Computed values

compound  symmetry  case  theory  N(E) within ~0.4 eV of E$_F$ [states/eV per atom]
Mg5Zn2In  Fmmm  Au substituting for In, 1 in 4  HSE12  0.293
PtAu$_2$Zn  P4mm  substitutional Hg impurity at the Zn site (HgZn), substituted fraction x = 1/8  SCAN+rVV10  0.305
Mg$_{10}$LaPd$_2$  P-1  neutral Mg vacancy (VMg) (10-fold site), 26-atom supercell  mBEEF  0.522
Ti$_2$WAl  P4/mmm  substitutional Ni impurity at the Al site (NiAl), substituted fraction x = 1/8  HSE06  0.499
LaNi4Zn2  I4/mmm  -  r2SCAN  0.839
Mg2YAg  Cmcm  neutral Y-on-Mg antisite, 32-atom cell  HISS  0.522
Zn$_4$SnGeSi$_2$As$_8$  P1  -  AM05  0.103
Sc4TiIr5  P4/mmm  -  PBEsol  0.459